LiMgPdSn (F-43m) by r²SCAN (remark: without LO-TO splitting) → highest-frequency Γ mode without LO–TO splitting 348 cm-1
rock-salt tin arsenide (Fm-3m, No. 225) by LDA (remark: without LO-TO splitting) → highest-frequency Γ mode without LO–TO splitting 97 cm-1
Sn2GeSiO8 (Pmmm, No. 47) by MACE-MPA-0 (machine-learned potential) (remark: without LO-TO splitting) → highest-frequency Γ mode without LO–TO splitting 834 cm-1
6H-cadmium(II) iodide (P-3m1, No. 164), (0001) plane strained biaxially by +3%, remaining dimensions unchanged by PBE+D3(BJ) (remark: without LO-TO splitting) → highest-frequency Γ mode without LO–TO splitting 135 cm-1
TiSiC2 (P3m1, No. 156) by SevenNet-0 (machine-learned potential) (remark: without LO-TO splitting) → highest-frequency Γ mode without LO–TO splitting 814 cm-1
ZrAlB4 (Pmmm, No. 47), +1% biaxial strain parallel to (001) by PBE (remark: without LO-TO splitting) → highest-frequency Γ mode without LO–TO splitting 932 cm-1
Ba2TiSnO6 (Fm-3m, No. 225) by PBEsol (remark: without LO-TO splitting) → highest-frequency Γ mode without LO–TO splitting 740 cm-1
CsCl-type SiRu (Pm-3m), +0.8% biaxial strain in the (001) plane by AM05 (remark: without LO-TO splitting) → highest-frequency Γ mode without LO–TO splitting 240 cm-1
C15 Laves phase BaPd2 by PBEsol (remark: without LO-TO splitting) → highest-frequency Γ mode without LO–TO splitting 190 cm-1
AuB3Sb3 (Pm, No. 6) by PET-MAD-S 1.6 (machine-learned potential) (remark: without LO-TO splitting) → highest-frequency Γ mode without LO–TO splitting 1000 cm-1
LaCeAl2Sn2 (P-6m2, No. 187) by PET-OMat-S (machine-learned potential) (remark: without LO-TO splitting) → highest-frequency Γ mode without LO–TO splitting 307 cm-1
IrPdCo2Ge4 (Pm, No. 6) by PET-OMat-S (machine-learned potential) (remark: without LO-TO splitting) → highest-frequency Γ mode without LO–TO splitting 274 cm-1